DFT results

Q: What does PBEsol give for hexagonal MoRu4 (space group P-6m2, No. 187)?
A: The a-axis lattice constant is 2.710 Å, the c-axis lattice parameter is 21.56 Å, the crystallographic density Dx is 12.11 g/cm^3, the average nearest-neighbor distance ⟨dNN⟩ is 2.647 Å, the shortest center-to-vertex distance in the Ru coordination polyhedron is 2.624 Å and the longest Ru–neighbour distance in the first coordination sphere is 2.715 Å.

Q: What does r2SCAN give for rhombohedral CaAl2TiO6 (space group R32, No. 155)?
A: The a-axis lattice constant is 5.132 Å, the c-axis lattice parameter is 12.66 Å, the crystallographic density Dx is 4.104 g/cm^3 and the average nearest-neighbor distance ⟨dNN⟩ is 1.891 Å.